Sr2Cu3O5 in Cmmm, (100) slab, 3.9 Å thin film
functional: PBEsol+DMFT
largest long-lived d-shell local moment in the paramagnetic state: 0.828 μB
maximum equal-time d-shell moment: 0.937 μB

TiCu2Al in Fm-3m, Ta substituting for Ti, 1 in 8
functional: r2SCAN
density of states N(E) averaged over approximately E_F ± 0.4 eV: 0.416 states/eV per atom

Mg3MnO4 in I4/mmm, (100) slab, 8.5 Å thin film
functional: HSE06
remark: not the ground state
magnetic moment per atom: 0.62 μB/atom

BaScP in P4/nmm
functional: PET-MAD-S 1.6 (machine-learned potential)
E_form: -1.10 eV atom⁻¹

InGa3TeSe3 in P3m1, Sb substituting for Se (site 2 of 3), 1 in 12
functional: LDA
remark: doubtful: the moment doesn't fit the electron count, so bands are partly filled on this k-mesh
total spin magnetic moment of the cell: 0.511 μB
largest local spin magnetic moment μ_spin: 0.104 μB

FeNi6Ag in P4/mmm, Cr-on-Fe substitution, 1 of 4 replaced
functional: r2SCAN
remark: doubtful: the run may have ended in a false, metastable or unconverged electronic or spin state
density of states N(E) averaged over approximately E_F ± 0.4 eV: 0.865 states/eV per atom
spin polarisation near the Fermi level: -48.14 %
total spin magnetic moment of the cell: 25.98 μB

PdNi3Ga3Al in R3
functional: MS1
density of states N(E) averaged over approximately E_F ± 0.4 eV: 0.356 states/eV per atom

Ga in Cmcm, (010) slab, 12.0 Å thin film
functional: r2SCAN
density of states N(E) averaged over approximately E_F ± 0.2 eV: 0.399 states/eV per atom